DFT results

anatase-type TaNO, neutral V_Ta, 30-atom cell by r2SCAN meta-GGA → net μ_spin per cell 3 Bohr magnetons
CuCoCr4S8 (F-43m), neutral S vacancy (next to 3 Cr and 1 Cu), 28-atom cell by HISS → net μ_spin per cell 30 Bohr magnetons, largest atomic spin magnetic moment 3.057 Bohr magnetons
rhombohedral HgK₂Cs₂Sb₂ (R3̄m, no. 166), Ag_Hg, 1 in 4 by DFT (PBEsol) → net μ_spin per cell 0.981 Bohr magnetons, largest atomic spin magnetic moment 0.116 Bohr magnetons
MgAg2MnO4 (P2/m), neutral Ag-on-Mn antisite, 32-atom cell by DFT (PBEsol) (remark: doubtful: the moment doesn't fit the electron count, so bands are partly filled on this k-mesh) → net μ_spin per cell 9.561 Bohr magnetons, largest atomic spin magnetic moment 2.702 Bohr magnetons
monoclinic RuLa₂NaO₆ (P2₁/c, no. 14), Rh_Ru, 1 in 4 by r2SCAN meta-GGA (remark: not the ground state; doubtful) → net μ_spin per cell 7 Bohr magnetons, largest atomic spin magnetic moment 1.761 Bohr magnetons
trigonal AgAuF₆ (P312, no. 149), neutral V_F, 24-atom cell by r²SCAN+rVV10 → net μ_spin per cell 1 Bohr magnetons, largest atomic spin magnetic moment 0.486 Bohr magnetons
double perovskite ReCoBa₂O₆, neutral V_Co, 40-atom cell by DFT (PBEsol) (remark: not the ground state) → net μ_spin per cell 7 Bohr magnetons, largest atomic spin magnetic moment 2.393 Bohr magnetons
cubic ReTl₂Cl₆ (Fm3̄m, no. 225), Zn_Tl, 1 in 8 by DFT-LDA (remark: not the ground state) → net μ_spin per cell 11 Bohr magnetons, largest atomic spin magnetic moment 2.061 Bohr magnetons
orthorhombic In₈N₃As₅ (Pmm2, no. 25), neutral V_In (site 2 of 5), 32-atom cell by DFT (PBEsol) (remark: doubtful) → net μ_spin per cell 0.433 Bohr magnetons, largest atomic spin magnetic moment 0.119 Bohr magnetons
rhombohedral PtNiF₆ (R3̄, no. 148), neutral Cuᵢ, 32-atom cell by SCAN → net μ_spin per cell 7 Bohr magnetons, largest atomic spin magnetic moment 1.729 Bohr magnetons
ZnAl2Se4 (P-42m), Ga substituting for Zn, 1 in 8 by r²SCAN+rVV10 → net μ_spin per cell 0.990 Bohr magnetons, largest atomic spin magnetic moment 0.255 Bohr magnetons
ilmenite-type NbLiO₃, Al_Li, 1 in 8 by r2SCAN meta-GGA → net μ_spin per cell 2 Bohr magnetons, largest atomic spin magnetic moment 0.173 Bohr magnetons
triclinic CuMn₂As₂O₈ (P1̄, no. 2), neutral Hᵢ, 26-atom cell by PBEsol+U (remark: doubtful: the moment doesn't fit the electron count, so bands are partly filled on this k-mesh) → net μ_spin per cell 20.53 Bohr magnetons, largest atomic spin magnetic moment 4.617 Bohr magnetons
trigonal WMnBaO₆ (P312, no. 149), neutral Baᵢ, 27-atom cell by MS-B86bl → net μ_spin per cell 11 Bohr magnetons, largest atomic spin magnetic moment 4.439 Bohr magnetons
stibioclaudetite (SbAsO3) (P21/c), Pb substituting for Sb, 1 in 8 by r²SCAN+D3(BJ) → net μ_spin per cell 1 Bohr magnetons, largest atomic spin magnetic moment 0.161 Bohr magnetons
triclinic La₅NO₂S₄ (P1̄, no. 2), Ge_N, 1 in 4 by r²SCAN+D3(BJ)-ATM → net μ_spin per cell 1 Bohr magnetons, largest atomic spin magnetic moment 0.369 Bohr magnetons
monoclinic Zn₃Mg₃S₄Se₂ (Cm, no. 8), Sb_Se (next to 2 Mg and 2 Zn), 1 in 6 by DFT (PBEsol) → net μ_spin per cell 1 Bohr magnetons, largest atomic spin magnetic moment 0.278 Bohr magnetons
α′-Ga₂S₃ (Cc, no. 9), Cd_Ga (site 2 of 2), 1 in 12 by r2SCAN meta-GGA (remark: doubtful) → net μ_spin per cell 0.333 Bohr magnetons, largest atomic spin magnetic moment 0.084 Bohr magnetons
rhombohedral graphite (C) (R3̄m, no. 166), Cl_C, 3.12% Cl by r²SCAN+rVV10 (remark: doubtful) → net μ_spin per cell 0.481 Bohr magnetons, largest atomic spin magnetic moment 0.041 Bohr magnetons
La3MnGaSe7 (P63), Te substituting for Se (site 2 of 3), 1 in 28 by SOGGA (remark: not the ground state) → net μ_spin per cell 20 Bohr magnetons, largest atomic spin magnetic moment 4.215 Bohr magnetons
tetragonal Al₄CuMo (P4/mmm, no. 123), Cr_Mo, 1 in 4 by HSE06 hybrid DFT (remark: doubtful) → net μ_spin per cell 0.986 Bohr magnetons
monoclinic BiAt (C2/m, no. 12), Pb_Bi (5-fold site), 1 in 12 by HSE06+D3(BJ) (remark: doubtful) → net μ_spin per cell 1 Bohr magnetons
Ba3V2O8 (R-3m), Hf substituting for V, 1 in 4 by DFT (PBEsol) → net μ_spin per cell 1 Bohr magnetons, largest atomic spin magnetic moment 0.333 Bohr magnetons
rhombohedral In₇Te₁₀ (R32, no. 155), Fe_In (site 1 of 3), 1 in 14 by vdW-DF2 → net μ_spin per cell 5 Bohr magnetons, largest atomic spin magnetic moment 3.535 Bohr magnetons
wolframite-type ScTaO4 (P2/c), Se substituting for Sc, 1 in 4 by DFT (PBEsol) → net μ_spin per cell 1 Bohr magnetons
monoclinic Al₇Ni₄Co₃ (Pm, no. 6), neutral Co_Ni (site 1 of 4), 28-atom cell by DFT-LDA → net μ_spin per cell 0.003 Bohr magnetons, largest atomic spin magnetic moment 0.002 Bohr magnetons
columbite TiO₂, Ag_Ti, 12.5% Ag by WC (remark: doubtful: the moment doesn't fit the electron count, so bands are partly filled on this k-mesh) → net μ_spin per cell 0.723 Bohr magnetons, largest atomic spin magnetic moment 0.220 Bohr magnetons
trigonal CrW₂Se₄Te₂ (P3m1, no. 156), neutral V_Cr, 36-atom cell by rVV10 (remark: doubtful: the moment doesn't fit the electron count, so bands are partly filled on this k-mesh) → net μ_spin per cell 5 Bohr magnetons, largest atomic spin magnetic moment 1.789 Bohr magnetons
rhombohedral IrCa₄O₆ (R3̄c, no. 167), In_Ir, 1 in 4 by DFT (PBEsol) → net μ_spin per cell 4 Bohr magnetons, largest atomic spin magnetic moment 0.647 Bohr magnetons
cubic Ir₇Cr (Fm3̄m, no. 225), Pt_Ir (next to 12 Ir), 1 in 28 by OFR2 (remark: doubtful) → net μ_spin per cell 7.652 Bohr magnetons
orthorhombic AlIn₂Sc₃N₆ (Pmm2, no. 25), neutral V_In (site 1 of 2), 48-atom cell by BEEF-vdW (remark: doubtful: the moment doesn't fit the electron count, so bands are partly filled on this k-mesh) → net μ_spin per cell 1.167 Bohr magnetons, largest atomic spin magnetic moment 0.083 Bohr magnetons
orthorhombic CrAs₂ (Pnn2, no. 34), neutral V_As, 36-atom cell by DFT-LDA (remark: doubtful: the moment doesn't fit the electron count, so bands are partly filled on this k-mesh) → net μ_spin per cell 0.846 Bohr magnetons, largest atomic spin magnetic moment 2.758 Bohr magnetons